Calculated properties

Co5Al4 in I4/mmm, -4.5% biaxial strain in the (001) plane
functional: r2SCAN meta-GGA
computed band gap: 0.00 eV

HfO2 (hafnia) in No. 205
functional: PBEsol+U
remark: doubtful
hole effective mass mh* harmonically averaged over directions: 1.188 m_e

RuPtPdCu in No. 216
functional: DFT (PBEsol)
remark: without LO-TO splitting
maximum zone-center phonon frequency (no LO-TO splitting): 186 cm-1

UPt2Sn in No. 194, ε_biax = +1.6% in the (0001) plane
functional: DFT-LDA
net magnetization: 0.26 μB/atom

Pb2MgZnS4 in No. 6
functional: MS2
electron effective mass m*: 0.63 m_e

layered perovskite Sr2MoO4
functional: r2SCAN meta-GGA
atomic volume: 14.1 Å3/atom

rambergite (manganese(II) sulfide), 4.5 GPa
functional: DFT (PBEsol)
remark: not the ground state
DOS within ~0.2 eV of EF: 0.805 states/eV per atom
Fermi-surface average of vF: 2.397 10⁵ m/s
electron spin polarization in an energy window around EF: -38.51 %
largest local magnetic moment (spin contribution): 4.027 μ_B
magnetocrystalline anisotropy energy (positive for an easy axis): 0.001 meV per atom
MAE per unit volume (positive for easy-axis anisotropy): 0.006 MJ/m³
observed: MnS (wurtzite, P63mc) at ambient pressure: ordered moment = 5 μB (for Mn)

Ti2NbSiGe5 in No. 5, 2 GPa
functional: AM05
DOS within ~0.2 eV of EF: 0.333 states/eV per atom

CuPd4Se in No. 12
functional: TM
computed band gap: 0.00 eV

Na2CuSnCl6 in No. 146
functional: r2SCAN meta-GGA
length of lattice vector a: 6.753 angstrom
c lattice constant: 18.05 angstrom
crystallographic density Dx: 3.082 g/cm3
mean nearest-neighbour distance: 2.559 angstrom
d_min(Cu–first shell): 2.457 angstrom
distance from Cu to its farthest first-shell neighbor: 2.515 angstrom

Sc3RhRu2Ge3 in No. 38
functional: AM05
remark: doubtful: it includes the strain energy of another functional's geometry
ΔHf: -0.86 eV/atom

Cs2O8IBr in No. 119
functional: r2SCAN meta-GGA
atomic volume: 21.1 Å3/atom

OsGaO4 in P21/c
functional: r2SCAN meta-GGA
d_min(Os–first shell): 1.919 angstrom
distance from Os to its farthest first-shell neighbor: 1.985 angstrom

WN (tungsten mononitride) in No. 186
functional: DFT-LDA
DOS within ~0.2 eV of EF: 0.703 states/eV per atom
Fermi-surface average of vF: 3.902 10⁵ m/s

Cr3FeAl4 in P4/mmm
functional: r2SCAN meta-GGA
remark: not the ground state
ΔHf: -0.16 eV/atom

C18H14O2S2 in P-1, at 4 GPa
functional: HSE06+D3(BJ)
electron effective mass m*: 0.88 m_e

Pd3IrGe4 in No. 12
functional: HSE06 hybrid DFT
atomic volume: 16.3 Å3/atom

KFeO6I in No. 149, 5 GPa
functional: LDA+U
remark: doubtful: it relaxed to a cell whose proportions differ from the given one's by over 8%
largest local magnetic moment (spin contribution): 3.571 μ_B

Ru2FeAl in No. 225
functional: DFT-LDA
remark: not the ground state; without LO-TO splitting
maximum zone-center phonon frequency (no LO-TO splitting): 353 cm-1

InGaPAs in No. 31
functional: DFT (PBEsol)
minimum optical phonon frequency ω_min at the Γ point (imaginary modes negative): 60.15 cm-1

BaTaO2 in No. 12
functional: OFR2
ΔHf: -1.90 eV/atom

Hf4VS8Te2 in No. 156
functional: r2SCAN+rVV10
minimum optical phonon frequency ω_min at the Γ point (imaginary modes negative): -46.82 cm-1

Al3Cu7 in No. 8
functional: HSE06 hybrid DFT
remark: doubtful: it includes the strain energy of another functional's geometry
ΔHf: -0.12 eV/atom

InB2 in No. 191
functional: DFT (PBEsol)
DOS within ~0.2 eV of EF: 0.254 states/eV per atom
Fermi-surface average of vF: 12.77 10⁵ m/s